Computed values

| compound | space group | system | theory | remark | result |
|---|---|---|---|---|---|
| S segregant at the O-terminated Mo(110)/SiO₂(0001) coincidence interface (SiO₂ as α-quartz) | - | solute coverage 1 atom per 1.19 nm², 17:6 coincidence cell, 4.7° rotation, SiO₂ strained -0.9% and -4.3% | RPBE | the same calculation in r2SCAN missed its lab check; an idealized interface, with no sites tried inside the SiO2; the partner has distorted; the conductor would break within itself first; the fracture surfaces are metastable; the bare oxygen-rich face may have a lower form | Rice-Wang change in the work of separation per solute atom (negative if embrittling) (solute on the Mo fracture surface) -2.16 eV |
| Li₂RhAl | F4̄3m, No. 216 | single-crystalline, (110) top surface, I ∥ [11̄0], specularity parameter p = 0 at all surfaces | r2SCAN + a Boltzmann size-effect model | not checked against measurements; its bulk resistivity comes from a calculation that missed its lab check | square-wire resistivity at 295 K (5 nm wide) 25.0 μΩ cm; square-wire resistivity at 295 K (10 nm wide) 16.2 μΩ cm; square-wire resistivity at 295 K (20 nm wide) 11.6 μΩ cm |
| wurtzite-structure GaN with 16.7% of its cation sites occupied by Gd | - | (0001) film, -1% epitaxial strain, one Ga₄₀Gd₈N₄₈ SQS supercell | r2SCAN+rVV10 | - | mean Bader charge of Ga 1.64 e; mean Bader charge of Gd 1.90 e; mean Bader charge of N -1.68 e |
| In₂O₃ in the amorphous state | - | O atom (bonded to 4 In; 3.53 Å from the defect) at interstitial H (charge -1; as a hydroxyl; nearest metals In at 2.7 Å, In at 2.8 Å, In at 2.9 Å, In at 3.0 Å and In at 3.1 Å) | r2SCAN meta-GGA | not checked against measurements; a learned potential made the glass; it may ionize in a larger cell; metals trap two of the electrons, and in HSE06 such forms are almost never as stable as charge +1; without the cell's charged background, about 0.2 eV higher per unit of positive charge; with the core hole its sign may differ | initial-state O 1s binding-energy shift (relative to its element's mean in the defect-free film) 0.10 eV; initial-state O 1s binding-energy shift (relative to the same atom without the defect) 0.03 eV |
| freestanding Hf₀.₅Zr₀.₅O₂ membrane with (1̄01) faces and 8 cation layers, derived from the monoclinic P21/c polymorph | - | clean slab, Hf planes alternating with Zr planes, in-plane lattice optimized, areas referred to the as-cut slab | r2SCAN+rVV10 | the same calculation in HSE06 missed its lab check; the k-mesh can miss a band edge | ionisation energy (from the bulk band edge, mean of both faces) 6.84 eV |
| gas-phase reaction InEt → InH + C2H4 | - | - | PBE0-D3(BJ) | not checked against measurements | reaction enthalpy at 298 K 115.3 kJ/mol; reaction entropy at 298 K and 1 bar 121 J/(mol K) |
| amorphous In-Ga-Zn oxide (In:Ga:Zn = 4:1:1) | - | In atom (bonded to 5 O; 2.59 Å from the defect) at interstitial H (charge +1; as a hydroxyl; nearest metals In at 2.6 Å, In at 2.6 Å, In at 2.7 Å, In at 3.2 Å and In at 3.5 Å) | r2SCAN meta-GGA | such values missed their lab check, which had only other elements; a learned potential made the glass; the structure isn't a minimum in HSE06 | quadrupole coupling C_Q of ¹¹⁵In 264 MHz; field-gradient asymmetry η 0.76 |
| wurtzite-structure Al₀.₈₃Sc₀.₁₇N with 2.08% of its cation sites occupied by Y | - | no applied stress, one quasirandom Al₃₉Sc₈YN₄₈ supercell, single-domain homogeneous reversal by way of the h-BN-type structure | DFT (PBEsol) | the same calculation in r2SCAN+rVV10 missed its lab check; real films switch at far lower fields | intrinsic coercive field from the path's steepest slope (forward) 17.0 MV/cm; intrinsic coercive field from the path's steepest slope (backward) 17.1 MV/cm |